[r2SCAN+rVV10] AlAs (110)/CaSnF6 (01-12) stack: work per unit area to separate the interface into two free surfaces = 0.755 J/m^2, smallest cross-interface atomic separation = 1.85 angstrom, potential step due to the interface dipole = 0.427 eV
[r2SCAN+rVV10] CaF2 (111)/RuSi (100) stack, fit 2: work per unit area to separate the interface into two free surfaces = 0.659 J/m^2, smallest cross-interface atomic separation = 1.80 angstrom, potential step due to the interface dipole = -1.17 eV
[r2SCAN+rVV10] InGaP2 (100) [zincblende (110)]/CuInS2 (101) stack, fit 3: work per unit area to separate the interface into two free surfaces = 0.840 J/m^2, smallest cross-interface atomic separation = 2.15 angstrom, potential step due to the interface dipole = -0.531 eV
[r2SCAN+rVV10] NaRhO2 (0001)/ZrS2 (0001) stack: work per unit area to separate the interface into two free surfaces = 0.921 J/m^2, smallest cross-interface atomic separation = 2.81 angstrom, potential step due to the interface dipole = -3.74 eV
[r2SCAN+rVV10] TeO2 (101)/SiC (110) (F-43m) stack: work per unit area to separate the interface into two free surfaces = 2.15 J/m^2, smallest cross-interface atomic separation = 1.65 angstrom, potential step due to the interface dipole = -0.911 eV
[r2SCAN+rVV10] R-3m Sr3V2O8(0001) on Pmc21 AlInN2(010) [wurtzite (10-10)]: work per unit area to separate the interface into two free surfaces = 1.15 J/m^2, smallest cross-interface atomic separation = 2.21 angstrom, potential step due to the interface dipole = -3.25 eV
[r2SCAN+rVV10] Zr (0001)/Bi2Al4O9 (010) stack, fit 4 (remark: this method failed a lab check: work of separation): work per unit area to separate the interface into two free surfaces = 3.23 J/m^2
[r2SCAN+rVV10] Li2O (111)/BaSnO3 (110) stack: work per unit area to separate the interface into two free surfaces = 0.586 J/m^2, smallest cross-interface atomic separation = 1.88 angstrom, potential step due to the interface dipole = -0.675 eV